DFT results

Within DFT-r2SCAN, a neutral As vacancy in Ba2Mn2As2O in C2/m (28-atom cell) is found to have a mean outward shift of the defect site's first shell of neighbours of -0.137 Å and a largest shift of a host atom of 0.243 Å.
A neutral Ni antisite on the Mg site (Ni(Mg)) in MgNi9Sb2 in #123 (calculated in a cell of 48 atoms) was studied in DFT-PBEsol, where its mean outward shift of the defect site's first shell of neighbours equals -0.066 Å and its largest shift of a host atom equals 0.072 Å.